Relaxed structures from a DFT study of interstitial Na at the perfect screw dislocation in ZnTe (F-43m)

They can include metastable forms and reference structures, such as a clean host or a free molecule. Learned potentials proposed many of the starting structures, and made any amorphous part.

The defect in the dipole's cell (NaTe288Zn288, charge -3), relaxed in r2SCAN:
577
Lattice="22.9788 -21.1906 2.1604 22.2197 21.1906 -2.162 0 0 17.2967" pbc="T T T"
Zn 32.451 11.053 -0.992
Te 14.908 10.074 -0.87
Te 29.931 10.231 -0.786
Zn 17.415 10.942 -0.688
Te 17.418 13.576 -0.659
Zn 27.4 14.6 -0.651
Te 19.947 6.554 -0.58
Te 27.452 6.65 -0.622
Te 22.431 10.119 -0.603
Zn 24.923 11.03 -0.631
Te 24.914 13.684 -0.567
Zn 19.895 14.504 -0.551
Zn 22.441 7.468 -0.549
Te 19.875 17.146 -0.39
Zn 22.34 18.071 -0.354
Zn 17.65 0.364 0.022
Zn 43.965 0.402 -0.013
Te 22.25 20.713 -0.045
Te 15.203 -0.562 0.13
Te 6.106 3.163 0.35
Zn 30.283 -2.962 0.406
Zn 15.233 -3.177 0.55
Zn 38.712 3.816 0.614
Zn 8.555 4.114 0.636
Te 32.844 -7.465 0.813
Te 8.6 6.734 0.752
Zn 12.747 -6.668 0.981
Te 12.742 -4.033 0.976
Te 36.171 3.064 0.988
Te 11.127 10.156 0.998
Te 35.39 -4.028 1.147
Zn 11.135 7.512 1.109
Zn 33.706 7.527 1.083
Te 33.709 10.184 1.146
Zn 35.37 -6.653 1.165
Zn 35.69 0.427 1.174
Te 10.225 -7.479 1.272
Zn 13.647 10.992 1.254
Te 13.687 2.944 1.395
Te 16.173 6.521 1.435
Te 31.178 6.758 1.361
Zn 28.676 11.095 1.4
Zn 31.175 4.114 1.474
Zn 26.203 7.511 1.549
Te 18.677 10.06 1.485
Te 26.188 10.171 1.52
Te 28.675 13.748 1.481
Zn 16.151 14.486 1.481
Zn 7.664 -3.078 1.561
Zn 37.868 -3.143 1.564
Zn 16.18 3.861 1.616
Te 23.704 6.61 1.621
Zn 18.676 7.414 1.56
Zn 21.167 10.98 1.556
Te 21.163 13.627 1.602
Zn 23.646 14.545 1.612
Te 5.157 -3.936 1.682
Te 28.707 3.15 1.694
Te 21.25 3.042 1.789
Zn 23.741 3.959 1.783
Te 23.621 17.194 1.776
Te 7.417 -0.408 1.984
Zn 28.759 0.497 1.957
Te 26.287 -0.429 2.11
Zn 21.358 0.405 2.128
Zn 40.276 0.383 2.126
Zn 2.472 0.47 2.105
Te 37.868 -0.574 2.228
Te 18.898 -0.523 2.207
Zn 13.813 0.313 2.188
Zn 9.676 0.704 2.449
Te 21.613 -18.145 2.508
Zn 24.074 -17.208 2.475
Te 23.984 -3.991 2.475
Zn 18.972 -3.163 2.511
Zn 26.478 -3.058 2.486
Zn 4.833 4.048 2.527
Te 24.065 -14.562 2.648
Zn 24.015 -6.633 2.649
Zn 19.008 -13.777 2.746
Zn 26.546 -13.635 2.695
Te 26.56 -10.992 2.738
Zn 21.518 -10.203 2.725
Te 21.523 -7.553 2.681
Te 16.494 -4.07 2.704
Te 31.601 -3.878 2.687
Te 40.074 2.999 2.69
Te 19.03 -11.116 2.818
Te 29.07 -7.429 2.767
Zn 16.508 -6.709 2.83
Te 9.865 3.263 2.828
Te 16.52 -14.682 2.9
Zn 29.057 -10.068 2.858
Zn 31.589 -6.517 2.918
Zn 14.01 -10.206 3.063
Te 14.008 -7.558 3.11
Zn 11.502 -3.084 3.171
Zn 34.137 -3.04 3.232
Zn 34.929 4.001 3.196
Te 34.968 6.653 3.212
Te 34.236 -0.423 3.325
Te 12.399 6.583 3.329
Zn 32.449 11.069 3.348
Te 36.625 -7.563 3.368
Te 11.641 -0.49 3.427
Zn 12.443 3.933 3.445
Te 14.906 10.076 3.446
Zn 8.966 -6.572 3.48
Zn 29.929 7.601 3.543
Te 29.929 10.247 3.547
Te 8.974 -3.91 3.65
Te 32.419 3.227 3.572
Zn 14.919 7.432 3.556
Zn 17.413 10.943 3.625
Te 17.415 13.579 3.642
Te 19.947 6.555 3.742
Te 27.45 6.661 3.716
Te 22.432 10.12 3.72
Zn 24.925 11.03 3.691
Zn 27.402 14.598 3.673
Te 39.114 -4.076 3.76
Te 17.483 2.993 3.838
Zn 22.441 7.469 3.773
Te 24.916 13.683 3.756
Zn 19.896 14.501 3.766
Zn 41.577 -3.16 3.944
Zn 3.874 -3.073 3.886
Zn 19.971 3.909 3.916
Zn 27.492 4 3.873
Te 19.88 17.142 3.921
Te 24.994 3.096 3.967
Zn 22.345 18.069 3.963
Te 29.929 -0.448 4.146
Te 3.735 -0.427 4.223
Zn 6.163 0.546 4.204
Te 22.604 -0.479 4.312
Te 41.51 -0.522 4.282
Zn 17.645 0.366 4.343
Zn 43.953 0.407 4.313
Zn 25.076 0.451 4.26
Te 22.251 20.71 4.27
Te 15.2 -0.56 4.453
Zn 36.461 0.276 4.495
Te 25.353 -18.084 4.612
Zn 22.719 -3.117 4.614
Zn 32.242 0.741 4.63
Zn 20.319 -17.271 4.709
Te 20.235 -4.038 4.683
Te 27.74 -3.947 4.698
Zn 30.247 -3.032 4.749
Te 6.104 3.161 4.675
Zn 22.788 -13.704 4.823
Te 25.281 -7.498 4.828
Zn 20.262 -6.682 4.841
Te 20.307 -14.619 4.881
Te 27.816 -14.505 4.858
Te 22.793 -11.057 4.883
Zn 25.283 -10.139 4.892
Zn 27.78 -6.58 4.899
Zn 15.233 -3.175 4.875
Zn 38.72 3.856 4.925
Zn 30.302 -13.59 5.049
Te 30.319 -10.957 5.048
Zn 17.771 -10.232 4.998
Te 17.772 -7.584 4.98
Zn 8.553 4.111 4.961
Zn 15.267 -13.758 5.102
Te 32.84 -7.474 5.142
Te 8.597 6.73 5.076
Te 15.274 -11.098 5.192
Te 36.249 2.957 5.192
Zn 32.841 -10.113 5.273
Zn 12.749 -6.663 5.308
Te 12.742 -4.029 5.301
Te 11.125 10.148 5.323
Zn 11.133 7.506 5.433
Zn 33.714 7.527 5.417
Zn 35.357 -6.635 5.488
Te 35.359 -4.005 5.471
Te 33.714 10.183 5.476
Te 10.225 -7.467 5.604
Zn 13.644 10.987 5.571
Te 13.687 2.944 5.72
Te 31.187 6.758 5.681
Zn 28.672 11.101 5.733
Zn 31.246 4.115 5.771
Te 16.172 6.521 5.756
Te 18.673 10.062 5.802
Te 26.183 10.179 5.849
Te 28.673 13.752 5.811
Zn 16.149 14.452 5.793
Zn 37.853 -3.178 5.93
Zn 7.666 -3.08 5.886
Zn 16.18 3.861 5.939
Te 23.699 6.614 5.946
Zn 18.675 7.416 5.881
Zn 26.194 7.523 5.878
Zn 21.164 10.98 5.878
Te 21.161 13.627 5.922
Zn 23.644 14.544 5.933
Te 5.16 -3.937 6.005
Te 28.762 3.128 6.021
Te 21.243 3.044 6.111
Zn 23.731 3.962 6.107
Te 23.621 17.194 6.096
Te 7.42 -0.409 6.307
Zn 28.785 0.46 6.306
Zn 21.348 0.406 6.44
Zn 2.472 0.469 6.424
Te 37.792 -0.591 6.533
Te 18.891 -0.524 6.526
Te 26.298 -0.431 6.454
Zn 13.815 0.313 6.514
Zn 40.223 0.355 6.481
Te 21.61 -18.143 6.834
Zn 24.074 -17.211 6.802
Te 23.981 -3.991 6.802
Zn 18.971 -3.164 6.833
Zn 26.474 -3.06 6.822
Zn 9.68 0.702 6.772
Zn 32.596 0.746 6.916
Zn 4.829 4.043 6.853
Te 24.062 -14.565 6.973
Zn 26.543 -13.641 7.02
Te 21.523 -7.551 7.007
Zn 24.015 -6.633 6.976
Te 16.494 -4.071 7.027
Te 31.572 -3.91 7.013
Te 40.06 2.988 7.006
Zn 19.023 -13.766 7.071
Te 19.034 -11.109 7.143
Te 26.554 -10.999 7.063
Zn 21.522 -10.199 7.051
Te 29.056 -7.447 7.094
Te 16.536 -14.659 7.221
Zn 29.05 -10.082 7.185
Zn 16.509 -6.71 7.154
Zn 31.571 -6.542 7.248
Te 9.864 3.262 7.152
Zn 14.014 -10.207 7.389
Te 14.009 -7.559 7.435
Zn 11.502 -3.084 7.498
Zn 35.02 3.922 7.478
Te 35.003 6.597 7.507
Zn 34.121 -3.144 7.621
Te 36.618 -7.572 7.685
Te 12.397 6.581 7.654
Zn 32.451 11.057 7.679
Zn 8.966 -6.569 7.813
Te 11.644 -0.489 7.754
Zn 12.443 3.932 7.77
Te 14.904 10.072 7.768
Te 32.48 3.28 7.929
Zn 14.918 7.43 7.878
Zn 29.928 7.588 7.86
Te 29.929 10.237 7.872
Zn 17.413 10.935 7.948
Te 8.974 -3.908 7.978
Te 27.447 6.656 8.034
Te 22.426 10.122 8.045
Zn 24.918 11.033 8.02
Te 17.417 13.568 7.962
Zn 27.396 14.602 8
Te 39.137 -4.118 8.064
Te 19.943 6.557 8.067
Zn 22.436 7.471 8.1
Te 24.91 13.686 8.083
Zn 19.894 14.5 8.087
Zn 3.874 -3.074 8.208
Te 17.483 2.991 8.163
Zn 19.97 3.909 8.243
Zn 27.495 3.994 8.164
Te 19.884 17.14 8.242
Zn 41.587 -3.166 8.257
Te 24.991 3.098 8.282
Zn 22.346 18.068 8.284
Te 34.161 -0.696 8.389
Te 3.738 -0.428 8.543
Te 30.079 -0.38 8.485
Zn 6.165 0.545 8.526
Te 22.575 -0.484 8.629
Te 41.519 -0.537 8.591
Zn 43.953 0.406 8.625
Zn 25.032 0.454 8.565
Te 22.259 20.711 8.582
Zn 17.649 0.365 8.669
Te 15.204 -0.562 8.779
Zn 36.536 0.219 8.843
Te 25.347 -18.087 8.94
Zn 22.711 -3.122 8.938
Zn 20.307 -17.283 9.039
Te 20.228 -4.041 9.008
Te 27.755 -3.933 9.024
Te 6.104 3.159 8.999
Zn 22.784 -13.708 9.149
Zn 30.256 -2.974 9.066
Te 20.304 -14.627 9.208
Te 27.812 -14.511 9.184
Te 22.793 -11.059 9.208
Zn 25.283 -10.138 9.218
Te 25.285 -7.495 9.154
Zn 20.258 -6.685 9.167
Zn 27.785 -6.569 9.227
Zn 15.233 -3.178 9.2
Zn 17.772 -10.234 9.324
Te 17.769 -7.587 9.305
Zn 38.731 3.835 9.262
Zn 8.552 4.109 9.286
Zn 15.281 -13.759 9.428
Zn 30.298 -13.599 9.375
Te 30.313 -10.968 9.373
Te 8.596 6.727 9.402
Te 15.276 -11.101 9.518
Te 32.841 -7.491 9.466
Te 36.272 2.904 9.524
Zn 32.834 -10.124 9.599
Zn 12.748 -6.668 9.634
Te 12.742 -4.033 9.627
Zn 33.74 7.468 9.725
Te 11.124 10.144 9.65
Zn 35.375 -6.691 9.846
Te 35.394 -4.094 9.847
Zn 11.132 7.503 9.76
Te 33.718 10.14 9.793
Te 10.225 -7.476 9.931
Zn 13.65 10.96 9.91
Te 13.686 2.943 10.044
Te 31.189 6.747 10.001
Zn 31.213 4.118 10.135
Te 16.171 6.521 10.081
Te 18.67 10.064 10.131
Zn 28.668 11.1 10.052
Te 28.67 13.751 10.133
Zn 16.167 14.435 10.126
Zn 37.886 -3.172 10.201
Zn 7.662 -3.078 10.212
Zn 18.672 7.418 10.207
Zn 26.196 7.513 10.203
Te 26.181 10.172 10.172
Zn 21.16 10.983 10.204
Te 21.155 13.631 10.25
Te 5.154 -3.934 10.332
Na 32.291 0.75 10.297
Te 28.728 3.125 10.334
Zn 16.179 3.861 10.263
Te 23.698 6.611 10.271
Zn 23.638 14.548 10.26
Te 21.247 3.042 10.437
Zn 23.737 3.959 10.431
Te 23.614 17.197 10.425
Zn 28.701 0.444 10.537
Te 7.416 -0.408 10.634
Zn 2.477 0.47 10.744
Te 26.243 -0.447 10.751
Zn 13.814 0.312 10.837
Zn 40.178 0.273 10.787
Zn 21.355 0.404 10.776
Te 37.802 -0.684 10.887
Te 18.895 -0.525 10.856
Zn 24.061 -17.215 11.129
Te 23.971 -3.999 11.126
Zn 26.465 -3.075 11.14
Zn 9.676 0.701 11.099
Te 21.597 -18.149 11.165
Zn 18.969 -3.166 11.16
Zn 4.829 4.047 11.176
Te 24.059 -14.568 11.299
Zn 26.541 -13.641 11.345
Te 21.517 -7.557 11.331
Zn 24.008 -6.64 11.3
Te 31.608 -3.887 11.324
Te 40.036 2.939 11.349
Zn 19.018 -13.776 11.4
Te 26.555 -10.999 11.388
Zn 21.518 -10.206 11.376
Te 29.066 -7.438 11.417
Te 16.492 -4.075 11.353
Te 16.534 -14.676 11.55
Te 19.03 -11.117 11.469
Zn 29.052 -10.075 11.507
Zn 16.506 -6.716 11.48
Te 9.865 3.26 11.477
Zn 31.586 -6.519 11.56
Zn 14.009 -10.22 11.715
Te 14.006 -7.57 11.76
Zn 11.5 -3.085 11.821
Zn 34.963 3.812 11.821
Te 34.986 6.522 11.835
Te 36.639 -7.608 12.032
Zn 34.154 -3.038 11.954
Te 12.399 6.579 11.98
Zn 32.453 11.05 11.986
Zn 8.963 -6.57 12.135
Te 11.642 -0.491 12.076
Zn 12.443 3.93 12.096
Te 14.91 10.062 12.105
Te 32.419 3.163 12.247
Zn 14.921 7.422 12.21
Zn 29.926 7.593 12.18
Te 29.928 10.238 12.189
Te 8.972 -3.909 12.302
Te 34.305 -0.469 12.252
Zn 17.416 10.937 12.283
Zn 24.918 11.033 12.342
Te 17.418 13.569 12.31
Zn 27.395 14.601 12.323
Te 39.162 -4.147 12.366
Te 19.943 6.558 12.392
Te 27.45 6.644 12.358
Zn 22.436 7.471 12.423
Te 22.425 10.122 12.369
Te 24.908 13.687 12.406
Zn 19.893 14.502 12.421
Zn 3.868 -3.072 12.536
Te 17.482 2.992 12.486
Zn 27.5 3.977 12.51
Zn 41.592 -3.174 12.589
Te 24.994 3.091 12.611
Zn 19.968 3.91 12.565
Te 19.877 17.142 12.583
Zn 22.339 18.07 12.617
Te 29.872 -0.478 12.761
Te 41.552 -0.54 12.894
Te 3.733 -0.426 12.87
Zn 25.065 0.448 12.915
Zn 43.975 0.403 12.944
Zn 6.161 0.547 12.853
Te 22.254 20.713 12.919
Te 22.596 -0.484 12.962
Zn 17.646 0.365 12.993
Te 15.201 -0.563 13.102
Te 25.348 -18.086 13.262
Te 20.229 -4.045 13.334
Te 27.732 -3.962 13.348
Zn 22.712 -3.123 13.266
Te 6.105 3.162 13.322
Zn 20.272 -17.304 13.376
Zn 30.24 -3.045 13.371
Te 20.294 -14.643 13.535
Te 27.814 -14.507 13.508
Zn 22.774 -13.718 13.475
Te 22.786 -11.069 13.533
Zn 25.276 -10.148 13.542
Te 25.275 -7.508 13.477
Zn 20.254 -6.69 13.492
Zn 27.773 -6.591 13.548
Zn 15.232 -3.178 13.523
Zn 32.229 0.531 13.549
Zn 17.761 -10.248 13.649
Te 17.765 -7.597 13.63
Zn 38.696 3.794 13.596
Zn 8.554 4.113 13.609
Zn 30.3 -13.591 13.698
Te 30.317 -10.959 13.696
Te 8.598 6.732 13.725
Zn 15.257 -13.792 13.754
Te 15.266 -11.127 13.843
Te 32.843 -7.473 13.788
Zn 32.837 -10.11 13.921
Te 12.741 -4.035 13.949
Zn 12.746 -6.669 13.956
Te 36.185 2.963 13.984
Zn 33.727 7.479 14.024
Te 11.127 10.152 13.972
Zn 35.373 -6.668 14.149
Te 35.417 -4.059 14.13
Zn 11.134 7.51 14.082
Te 33.715 10.149 14.105
Te 10.225 -7.482 14.248
Zn 13.649 10.979 14.23
Zn 35.76 0.264 14.265
Te 31.187 6.744 14.309
Te 13.688 2.943 14.37
Zn 31.212 4.104 14.436
Te 16.174 6.518 14.411
Zn 28.672 11.096 14.375
Zn 37.92 -3.172 14.477
Zn 7.66 -3.077 14.536
Zn 18.676 7.416 14.535
Zn 26.197 7.516 14.52
Te 18.674 10.062 14.462
Te 26.183 10.173 14.492
Zn 21.163 10.982 14.531
Te 28.672 13.748 14.455
Zn 16.165 14.464 14.467
Zn 16.182 3.859 14.59
Te 23.7 6.611 14.592
Te 21.159 13.629 14.579
Zn 23.641 14.547 14.587
Te 5.153 -3.935 14.656
Te 28.75 3.092 14.665
Te 21.242 3.041 14.758
Zn 23.731 3.959 14.752
Te 23.615 17.197 14.752
Te 7.415 -0.407 14.959
Zn 28.791 0.409 14.977
Te 26.285 -0.442 15.104
Zn 40.242 0.322 15.065
Zn 21.351 0.403 15.095
Zn 2.474 0.47 15.074
Te 18.892 -0.526 15.177
Zn 13.815 0.312 15.163
Te 37.929 -0.728 15.254
Zn 9.677 0.703 15.423
Te 21.603 -18.15 15.487
Zn 24.064 -17.211 15.452
Te 23.976 -3.999 15.452
Zn 18.968 -3.166 15.483
Zn 26.469 -3.067 15.469
Zn 4.832 4.049 15.499
Te 24.062 -14.565 15.623
Zn 24.01 -6.64 15.625
Te 31.618 -3.859 15.649
Zn 19.001 -13.788 15.72
Zn 26.543 -13.636 15.669
Te 26.559 -10.993 15.712
Zn 21.513 -10.21 15.699
Te 21.518 -7.56 15.656
Te 29.073 -7.428 15.74
Te 16.491 -4.075 15.676
Te 40.05 2.955 15.671
Te 19.025 -11.126 15.793
Zn 29.057 -10.067 15.832
Zn 16.505 -6.715 15.802
Te 9.866 3.263 15.8
Te 16.517 -14.7 15.876
Zn 31.591 -6.498 15.883
Zn 32.137 0.81 15.865
Zn 14.008 -10.218 16.033
Te 14.005 -7.568 16.081
Zn 11.501 -3.085 16.143
Zn 34.966 3.997 16.145
Zn 34.185 -3.05 16.217
Te 34.98 6.653 16.179
Te 36.637 -7.583 16.346
Te 12.399 6.583 16.303
Te 11.642 -0.491 16.4
Zn 12.444 3.934 16.418
Zn 8.964 -6.573 16.453
Te 34.371 -0.454 16.467
Zn 14.92 7.431 16.532
Zn 29.937 7.581 16.5
Te 8.973 -3.911 16.623
Te 32.444 3.334 16.594
Te 39.132 -4.114 16.728
Te 17.485 2.99 16.813
Zn 27.488 3.987 16.799
Zn 41.573 -3.165 16.923
Zn 3.868 -3.072 16.861
Te 24.986 3.093 16.929
Zn 19.973 3.907 16.892
Te 41.533 -0.523 17.236
Te 3.732 -0.426 17.198
Te 30.084 -0.359 17.188
Zn 25.045 0.448 17.226
Zn 6.16 0.548 17.178
Te 22.584 -0.485 17.283
Te 25.353 -18.084 17.584
Zn 22.712 -3.122 17.587
Zn 20.288 -17.29 17.692
Te 20.23 -4.041 17.657
Te 27.774 -3.919 17.668
Te 27.817 -14.504 17.831
Zn 22.778 -13.708 17.797
Te 25.293 -7.489 17.8
Zn 20.258 -6.685 17.814
Te 20.297 -14.632 17.856
Te 22.793 -11.058 17.856
Zn 25.285 -10.133 17.865
Zn 27.793 -6.557 17.868
Zn 30.303 -13.588 18.022
Te 30.321 -10.955 18.02
Zn 17.771 -10.233 17.971
Te 17.77 -7.586 17.953
Zn 15.275 -13.757 18.073
Te 15.275 -11.098 18.166
Zn 32.841 -10.105 18.243
